Simulation summary

Crystal & Symmetry & Functional & Result \\
\hline
Re3Te4Br & P-1 & r²SCAN+rVV10 & field gradient Vzz (Br) 39.8 ×10²¹ V/m²; field gradient's asymmetry (Br) 0.02; quadrupole coupling size (Br) 297 MHz; highest NQR line (Br) 149 MHz \\
thorium tetraboride & P4/mbm & DFT (r2SCAN) & states at Fermi level with spin-orbit coupling 0.20 per eV per atom \\
Zr2Cu2P3 & C2/m & DFT (r2SCAN) & interband ε2 (0.5 eV) 50; interband ε2 (0.75 eV) 25; interband ε2 (1 eV) 25; interband ε2 (1.25 eV) 22; interband ε2 (1.5 eV) 22; interband ε2 (2 eV) 18 \\
strontium nickel molybdate & P21/c & r²SCAN+U & nearest neighbours (Mo–O) 1.91 Å; nearest neighbours (Ni–O) 2.05 Å; nearest neighbours (Sr–O) 2.55 Å \\